Computed values

La2IrInC (space group No. 123) | r²SCAN | quadrupole coupling size (In) 61.6 MHz | highest NQR line (In) 10.3 MHz | field gradient Vzz (C) -4.23 ×10²¹ V/m² | field gradient's asymmetry (C) 0.00
LaMgCu5 (space group Pnma) | r²SCAN | quadrupole coupling size (Mg) 1.34 MHz | highest NQR line (Mg) 0.367 MHz
SrCaN (space group R3m) | r2SCAN+rVV10 | quadrupole coupling size (Ca) 1.60 MHz | highest NQR line (Ca) 0.342 MHz | field gradient Vzz (N) 1.11 ×10²¹ V/m² | field gradient's asymmetry (N) 0.00 | quadrupole coupling size (N) 0.551 MHz | highest NQR line (N) 0.413 MHz
NiCo2Te6 (space group No. 162) | r2SCAN+rVV10 | quadrupole coupling size (Co) 20.6 MHz | highest NQR line (Co) 4.42 MHz | field gradient Vzz (Te) 12.4 ×10²¹ V/m² | field gradient's asymmetry (Te) 0.25
AuCrGeS3 (space group No. 63) | r²SCAN | quadrupole coupling size (Ge) 36.8 MHz | highest NQR line (Ge) 5.66 MHz
Sc8PdGa2 (space group No. 12) | r²SCAN | quadrupole coupling size (Ga) 15.7 MHz | highest NQR line (Ga) 7.94 MHz
Ba4La2Cu2O9 (space group P-4n2) | r2SCAN+U | quadrupole coupling size (La) 33.0 MHz | highest NQR line (La) 7.07 MHz | field gradient Vzz (Cu) -8.85 ×10²¹ V/m² | field gradient's asymmetry (Cu) 0.07 | quadrupole coupling size (Cu) 47.1 MHz | highest NQR line (Cu) 23.5 MHz
C12H28Cl2CuN4O2 (space group No. 2) | r2SCAN+rVV10 | quadrupole coupling size (O) 11.4 MHz | highest NQR line (O) 3.10 MHz | field gradient Vzz (Cl) 9.81 ×10²¹ V/m² | field gradient's asymmetry (Cl) 0.02 | quadrupole coupling size (Cl) 19.4 MHz | highest NQR line (Cl) 9.69 MHz
CsCrH3 (space group No. 194) | r²SCAN | quadrupole coupling size (Cr) 18.9 MHz | highest NQR line (Cr) 9.45 MHz | field gradient Vzz (H) -0.36 ×10²¹ V/m² | field gradient's asymmetry (H) 0.04 | quadrupole coupling size (H) 0.025 MHz | highest NQR line (H) 0.019 MHz
RbNiPu2S4 (space group Cmcm) | r²SCAN | quadrupole coupling size (Ni) 23.0 MHz | highest NQR line (Ni) 12.8 MHz
Au2ZrGe (space group P4/mmm) | r²SCAN | quadrupole coupling size (Ge) 113 MHz | highest NQR line (Ge) 18.9 MHz
BaLaAg2 (space group P4/mmm) | r²SCAN | quadrupole coupling size (La) 25.1 MHz | highest NQR line (La) 5.39 MHz | field gradient Vzz (Ag) -3.61 ×10²¹ V/m² | field gradient's asymmetry (Ag) 0.00
SrPd2Sn2 (space group No. 12) | r²SCAN | quadrupole coupling size (Pd) 89.7 MHz | highest NQR line (Pd) 24.3 MHz | field gradient Vzz (Sn) 15.0 ×10²¹ V/m² | field gradient's asymmetry (Sn) 0.03
La4NiZn (space group No. 216) | r²SCAN | quadrupole coupling size (Zn) 1.11 MHz | highest NQR line (Zn) 0.332 MHz
Hf3NiPt2GaAl2 (space group No. 38) | r²SCAN | quadrupole coupling size (Ga) 9.23 MHz | highest NQR line (Ga) 4.73 MHz | field gradient Vzz (Al) -0.77 ×10²¹ V/m² | field gradient's asymmetry (Al) 0.54 | quadrupole coupling size (Al) 2.73 MHz | highest NQR line (Al) 0.781 MHz
VNi14Al (space group No. 123) | r²SCAN | quadrupole coupling size (Al) 0.143 MHz | highest NQR line (Al) 0.043 MHz
K2SrPbCl6 (space group No. 14) | r2SCAN+rVV10 | quadrupole coupling size (Sr) 5.67 MHz | highest NQR line (Sr) 0.908 MHz | field gradient Vzz (Pb) -2.85 ×10²¹ V/m² | field gradient's asymmetry (Pb) 0.87
CsEuBi (space group No. 129) | r2SCAN+rVV10 | quadrupole coupling size (Eu) 125 MHz | highest NQR line (Eu) 37.4 MHz | field gradient Vzz (Bi) 11.2 ×10²¹ V/m² | field gradient's asymmetry (Bi) 0.00 | quadrupole coupling size (Bi) 114 MHz | highest NQR line (Bi) 19.1 MHz
CaMg4Pt2 (space group No. 136) | r²SCAN | quadrupole coupling size (Mg) 8.68 MHz | highest NQR line (Mg) 2.51 MHz
YCuZnGe2 (space group No. 119) | r²SCAN | quadrupole coupling size (Ge) 38.1 MHz | highest NQR line (Ge) 6.31 MHz
MnIn2SbO8 (space group No. 65) | r2SCAN+U | quadrupole coupling size (In) 76.9 MHz | highest NQR line (In) 12.8 MHz | field gradient Vzz (Sb) 12.3 ×10²¹ V/m² | field gradient's asymmetry (Sb) 0.68 | quadrupole coupling size (Sb) 162 MHz | highest NQR line (Sb) 45.1 MHz
RbCu2TaS4 (space group Ama2) | r²SCAN | quadrupole coupling size (Ta) 808 MHz | highest NQR line (Ta) 173 MHz
CuCoSe4 (space group No. 14) | r²SCAN | quadrupole coupling size (Co) 21.7 MHz | highest NQR line (Co) 4.53 MHz
AlCrTiO6 (space group No. 102) | r2SCAN+U | quadrupole coupling size (Cr) 22.9 MHz | highest NQR line (Cr) 11.4 MHz | field gradient Vzz (Ti) 2.41 ×10²¹ V/m² | field gradient's asymmetry (Ti) 0.32 | quadrupole coupling size (Ti) 14.4 MHz | highest NQR line (Ti) 3.06 MHz